Within DFT-PBEsol, Sn₂Ge₃Si₃ [Cm, no. 8] is found to have a calculated band gap of 0.15 eV.

Within DFT (LDA), TiZn2 [Fd-3m] is found to have a density of states within about 0.2 eV of the Fermi level of 0.928 states/eV per atom, a spin polarisation near the Fermi level of -40.53 %, a shear modulus (Hill average) of 93.10 GPa, a Young's modulus (Hill average) of 231.4 GPa, an elastic constant C11 of 269.2 GPa and an elastic constant C12 of 90.53 GPa.